| Compound | Space group | Method | ε(0) |
|---|---|---|---|
| CaSnS$_{3}$ | #148 | DFT-r2SCAN | 13 |